According to DFT-HSE06, weberite-type La3NbO7 (No. 62) (ε_biax = -1.2% in the (100) plane) has a calculated band gap of 4.44 eV. In experiments on unstrained La3NbO7 (phase not stated), the band gap is 3.9 eV (powder).